DFT results

r²SCAN+rVV10 gives trigonal Ge$_4$SbTe$_4$ (space group P3m1) a formation enthalpy of -0.04 eV per atom.
r²SCAN+U predicts that monoclinic Mn$_2$V$_3$F$_{10}$ (space group C2/m) has a formation enthalpy of -2.96 eV per atom.
r²SCAN predicts that monoclinic GaRh$_3$O$_6$ (space group Pc) has a formation enthalpy of -1.17 eV per atom.
GGA-PBEsol predicts that Y4AsSe3 (space group P63/mmc) has a formation enthalpy of -1.78 eV per atom.
HSE06 gives Li2BeSiS4 (space group I-42m) a formation enthalpy of -1.14 eV per atom.
HSE06 predicts that orthorhombic RbLaCu$_4$O$_8$ (space group Pban) has a formation enthalpy of -1.10 eV per atom.
r²SCAN predicts that tetragonal Ba$_6$Gd$_2$Te$_3$O$_{18}$ (space group I4/mmm) has a formation enthalpy of -2.60 eV per atom.
r²SCAN+rVV10 predicts that tetragonal Sr$_2$Ag$_4$Nb$_3$O$_{10}$ (space group P$\bar{4}$2m) has a formation enthalpy of -2.38 eV per atom.
r²SCAN+rVV10 gives MgCN2 (space group I-42d) a formation enthalpy of -0.27 eV per atom. Experimentally, MgCN2 (R-3m) has a formation enthalpy of -60.3 kcal/mol, or -0.654 eV/atom (298 K).
r²SCANh predicts that Ca4GeN4 (space group I-4) has a formation enthalpy of -0.65 eV per atom.
r²SCAN predicts that triclinic Y$_6$BeI$_{12}$ (space group P$\bar{1}$) has a formation enthalpy of -1.35 eV per atom.
r²SCAN gives rhombohedral CuFe$_4$AlS$_8$ (space group R3m) a formation enthalpy of -0.61 eV per atom.
r²SCAN gives monoclinic SiB$_4$O$_8$ (space group C2) a formation enthalpy of -2.60 eV per atom.
r²SCAN gives orthorhombic Si$_6$P (space group Pnma) a formation enthalpy of 0.04 eV per atom.
r²SCAN+U+rVV10 gives monoclinic V$_2$BrClF$_4$ (space group P2/m) a formation enthalpy of -2.52 eV per atom.
r²SCAN predicts that tetragonal Ba$_2$TaO$_4$ (space group P4/mmm) has a formation enthalpy of -3.04 eV per atom.
r²SCAN predicts that tetragonal CsAl$_5$S$_8$ (space group I$\bar{4}$m2) has a formation enthalpy of -1.34 eV per atom.
r²SCAN predicts that CaC2-type CeC$_2$ has a formation enthalpy of -0.31 eV per atom. Measurements on CeC2 (I4/mmm) find a formation enthalpy of -97.1 kJ/mol (tetragonal, 298 K).
r²SCAN+rVV10 predicts that Ag3TaS4 (space group Pmn21) has a formation enthalpy of -0.54 eV per atom.
r²SCAN+U gives triclinic Ag$_2$CuO$_4$ (space group P$\bar{1}$) a formation enthalpy of -0.28 eV per atom.
GGA-PBEsol gives tetragonal Nb$_5$CoAl$_2$ (space group I4/mcm) a formation enthalpy of -0.20 eV per atom.
r²SCAN+rVV10 predicts that rhombohedral PbBiSe$_3$ (space group R3m) has a formation enthalpy of -0.38 eV per atom.
r²SCAN gives zinc-blende ScN (space group F$\bar{4}$3m) a formation enthalpy of -1.83 eV per atom. In the lab, ScN (Fm-3m) shows a formation enthalpy of -285 kJ/mol (298 K).
r²SCAN+rVV10 gives DyInI3Br (space group P-1) a formation enthalpy of -1.31 eV per atom.